First-principles data

silicon dangling bond with two Si neighbors and one O neighbor, near the interface between Si(001) and HfO2, 0.6 Å into the Si from interface 2, the lower (001) face of Si against HfO2, total charge -1, reaction: Si-H → bare Si + H in a nearby bond by DFT-r2SCAN (remark: one path at one site in one model; a carrier stays in the bands, so the reacting atoms have another charge; the same calculation in HSE06 missed its lab check) → forward barrier height 2.58 eV, energy of the transition state relative to the final state 0.49 eV, reaction energy (negative = exothermic) 2.09 eV
In2O3 (Ia-3) with I on 1.04% of the O sites (4.8×10²⁰ cm⁻³), periodic array of neutral dopants, at the undoped r2SCAN lattice, no spin-orbit coupling by LAK on r2SCAN geometries (remark: not checked against measurements) → shift of the lowest VBM sublevel (doped − undoped) -0.029 eV, lowest-sublevel spectral weight of the split valence band edge Ev 88 %, doping shift ΔEv of the second-lowest-energy component of the split VB edge 0.068 eV, Bloch spectral weight of the second level of the split VBM in order of increasing energy 7 %
(Mg, W) co-doped layered hexagonal AlN with 37.5% Mg and 12.5% W on the cation sites, layers held flat, unstressed, disorder represented by a single Al24Mg18W6N48 quasirandom cell by DFT-r2SCAN (remark: not checked against measurements; a structure wasn't relaxed in its final electronic state; a structure has almost no gap, so the k-mesh may be too coarse; sensitive to the k-mesh or electronic state) → total energy relative to the wurtzite structure 26.7 meV per formula unit
clean m-ZrO2(-111), O atom (bonded to C and Al, and to Zr of the surface) of intact adsorbed AlMe2(OiPr), coverage 0.75 × 10¹⁴ cm⁻² by PBEsol ΔSCF on r2SCAN+rVV10 geometries (remark: not checked against measurements) → shift in oxygen 1s binding energy from that of oxygen bonded to carbon and aluminum in dimethylaluminium isopropoxide vapour 0.04 eV
rhombohedral perovskite lanthanum aluminate, nearest-neighbor Hf_{Al}–N_{O} pair, charge +2, atom: O with 1 N at 1.55 Å, 1 Al at 1.87 Å and 4 La at 2.47 to 3.22 Å, 1.5 Å from the defect by HSE06 ΔSCF on r2SCAN geometries (remark: such values missed their lab check) → O 1s core-level shift relative to the perfect crystal 2.49 eV
niobium disilicide (P6222), La diffusion via vacancies, Si-site species + V_Si pair, chemical-potential range cut off by elemental precipitation or spontaneous vacancies, stability against other compounds not imposed by optB86b-vdW on r2SCAN geometries (remark: the same calculation in r2SCAN missed its lab check; diffusion in real samples may be far faster) → Nb-rich activation energy for diffusion via equilibrium vacancies 1.47 eV, Si-rich activation energy for diffusion via equilibrium vacancies 2.27 eV
titanium nitride (Fm-3m), C_{i} diffusion, host N pushed off its site and replaced by C in the relaxed initial state by RPBE on rescaled r2SCAN geometries (remark: not checked against measurements; a lower path may have been missed) → migration barrier for 3D diffusion without ZPE correction 1.71 eV, 3D diffusion barrier with r2SCAN zero-point correction 1.69 eV
MoP (P-6m2), (10-11) surface, WC-type structure, 16.8 Å slab, relaxed in the 1×1 cell, cut between atomic planes 1.75 Å apart, with Mo outermost on one side and P on the other, on the side cut with P outermost, for the outermost P atom by DFT-r2SCAN (remark: r2SCAN probably overstates the clean faces' magnetism) → atomic displacement along the outward surface normal from the bulk-truncated position 0.06 Å, in-plane shift Δr∥ from the bulk lattice site 0.06 Å, net Bader charge -0.70 e, shortest phosphorus-molybdenum distance 2.449 Å, atomic magnetic moment 0.02 μ_B
amorphous 2:3:1 indium-gallium-zinc oxide, O atom (bonded to 1 In, 1 Ga and 1 Zn; 3.97 Å from the defect) at an O vacancy (charge 0; the missing O was bonded to 1 In and 2 Ga; nearest metals In at 1.3 Å, Ga at 1.8 Å, Ga at 2.4 Å, In at 3.3 Å and Zn at 3.5 Å) by HSE06 on r2SCAN geometries (remark: such values missed their lab check; a learned potential made the glass) → ¹⁷O C_Q 5.30 MHz
aqueous cleavage of the B-O bond of B(OH)F-OSi(OH)3 (a cluster model of borosilicate glass) by HF with H3PO4, explicit solvation by 3 extra waters, 1 molar etchant in preassociated form, associative channel by LC-ωPBE-D3(BJ)/SMD//B3LYP-D4 (remark: this method missed its lab check; rough, as its top isn't a saddle) → ΔG‡(25 °C, largest rise from reactants or any earlier minimum) 53.4 kJ/mol, log10 of the reaction rate per bond in 1/s from the Eyring equation at 25 °C with the preassociated etchant complex at 1 M 3.4
reaction Ni(EtCp)2* → Ni(EtCp)* + (EtCp)* on Ni/Si-terminated NiSi(111) precovered with 3.9 I per nm², lateral cell area: 1.54 nm² by optB88-vdW//rev-vdW-DF2 (remark: the same calculation in rev-vdW-DF2 missed its lab check on clean surfaces' barriers; the barrier may be too high, as the path starts above the reactants' lowest state; the clean surface's value is doubtful) → ΔETS relative to the clean surface (gas-phase reference for both) 0.89 eV
single Al adatom at an A-type step on Al(111) with W in every other edge site by transition-state theory on PBEsol (remark: the same calculation in r2SCAN+rVV10 missed its lab check on barriers; the adatom is metastable, as it's lower once it enters or rearranges the surface; probably depends on the cell's size; the added element's arrangement is assumed) → edge-diffusion jump rate per path along the base of the step at 25 °C 1.4 s⁻¹, edge-diffusion jump rate per path along the base of the step at 100 °C 480 s⁻¹, edge-diffusion jump rate per path along the base of the step at 250 °C 380000 s⁻¹, edge-diffusion jump rate per path along the base of the step at 400 °C 1.6e+07 s⁻¹
monoclinic HfO2 (P21/c), F on O's site next to Nb on Hf's site, charge 0, spin 1, on the O site with 3 Hf at a mean 2.08 Å, about C1 symmetry, nucleus: O with 3 Hf at 2.13 to 2.21 Å and 1 Nb at 2.20 Å, 2.2 Å from the atom with the most spin by DFT-HSE06 → smallest-magnitude principal value of the ¹⁷O hyperfine tensor 1.50 MHz, ¹⁷O A-tensor eigenvalue of intermediate magnitude -2.33 MHz, principal component of A(¹⁷O) with the largest absolute value 4.65 MHz, core-polarization contribution to the ¹⁷O isotropic hyperfine coupling constant 1.40 MHz
Al-doped tetragonal (P42/nmc) Hf0.25Zr0.75O2 with Al on 12.5% of cation sites and compensating vacancies on 3.12% of O sites, unstressed, disorder represented by a single Zr21Hf7Al4O62 quasirandom cell by r2SCAN+rVV10 (remark: the tetragonal cell is distorted, and is tetragonal only on average) → effective coordination number of Al 4.3, average bond distance of Al to its bonded neighbors 1.826 Å, effective coordination number of Zr 6.6, average bond distance of Zr to its bonded neighbors 2.143 Å, effective coordination number of Hf 6.7, average bond distance of Hf to its bonded neighbors 2.131 Å
gallium zinc oxide (amorphous, 1 Ga per 5 Zn), O atom (bonded to 1 Ga and 3 Zn; 2.68 Å from the defect) at interstitial H (charge -1; as a hydroxyl; nearest metals Ga at 2.4 Å, Zn at 2.6 Å, Zn at 2.7 Å, Zn at 2.8 Å and Zn at 2.8 Å) by HSE06 on r2SCAN geometries (remark: such values missed their lab check; a learned potential made the glass; metals trap two of the electrons, and in HSE06 such forms are almost never as stable as charge +1; includes a lasting rearrangement of the glass) → ¹⁷O C_Q 1.55 MHz
bare Pd(111), surface Pd atom (bonded to 9 Pd, and to C of the adsorbate; 0.1 Å above the adsorbate-free surface's top heavy atom) beside intact adsorbed hexafluoroacetylacetone (enol), coverage 0.95 per nm² by PBEsol ΔSCF on r2SCAN+rVV10 geometries (remark: its lab check passed, but had no case like this) → Pd 3d5/2 BE (vs. EF, one-point calibration to experiment) 335.60 eV, binding energy offset of the palladium 3d5/2 photoemission peak from the substrate's own peak 0.51 eV
alpha-alumina (R-3c), nearest-neighbor C_{O}–C_{O} pair, charge 0, spin 1, about C1 symmetry, nucleus: Al with 5 O at 1.86 to 2.06 Å, 3.28 Å from the atom with the most spin by DD-PBE0 on HSE06 geometries (remark: the isotropic part lacks core polarization) → ²⁷Al isotropic hyperfine coupling constant 29.8 MHz, ²⁷Al anisotropic hyperfine constant b (A∥ = a + 2b) 4.11 MHz
amorphous In-Ga-Zn oxide (In:Ga:Zn = 1:2:1), O atom (neighbours Ga at 1.85 Å (which has 4 O), Ga at 1.86 Å (4 O), In at 2.16 Å (6 O)), defect-free, quenched sample 7, 1 eV broadening, energy scale calibrated to ZnO's measured peak by r2SCAN with half a core hole (remark: such values missed their lab check; a learned potential made the glass) → O K-edge onset energy (σ = 0.25 Mb) 532.75 eV, O K-edge XAS intensity-weighted average energy (IWAE, 528–548 eV) 538.81 eV, energy of the sole O K-edge XANES peak 538.6 eV
CuAl2 (I4/mcm), free-standing 1.1 nm thick (100) film, 11 atomic layers, both faces Al-terminated and cut 1.09 Å above the next Al layer, with 3.5 Cl atoms/nm² adsorbed in an ordered layer on the top face by PBEsol on rescaled r2SCAN geometries (remark: partly reconstructed from the ideal cut) → DOS(EF) normalised by the number of atoms in the conductor 0.356 states/(eV atom)
CoSi2(111) with Si–Co–Si trilayer termination and 3.6 N atoms nm⁻² adsorbed on the initially clean surface, reaction NH3(g) → N(surface) + 3/2 H2(g), A = 1.10 nm² per surface cell by r2SCAN+rVV10 (remark: not checked against measurements; a rebuilt layer, which a real surface needn't reach; this coverage is unstable against its neighbours, or a lower structure was missed) → average reaction energy from zero to this coverage 0.50 eV
isolated V adatom on Fe(100) by r2SCAN+rVV10 (remark: this method missed its lab check on barriers; functionals disagree on its spin) → lowest-barrier direction's hop activation energy 0.495 eV, Ea (exchange mechanism, adatom with surface atom) 0.964 eV
bare InP(110), band of the rock of CH3 bonded to Si (the highest in wavenumber of 4 such; one mode per cell) at the reacting site after the step SiMe3(NMe2) → SiMe3* + NMe2*, 1.5 nm² cell by rev-vdW-DF2 (remark: not checked against measurements; the product may have lower forms) → absolute IR intensity A per cell (E-field perpendicular to the surface) 0.1 km/mol
ordered In0.25Al0.75P (P-43m), Sr_{Al} center, ordered alloy by r2SCAN with HSE06 band edges (remark: the host's gap may be too narrow; this method missed its lab check) → acceptor ionization energy (0/1−) 0.75 eV, (0/1−) acceptor level below the conduction band 1.65 eV
diamond cubic silicon (Fd-3m), nearest-neighbor Pt_{Si}–S_{Si} pair, charge -1, spin 1/2, about Cs symmetry, nucleus: Si with 4 Si at 2.36 to 2.39 Å, 4.03 Å from the atom with the most spin, mean of 2 alike by r2SCAN on HSE06 geometries (remark: this charge is never the stable one) → N↑ − N↓ in the atom's Voronoi cell 0.018 electrons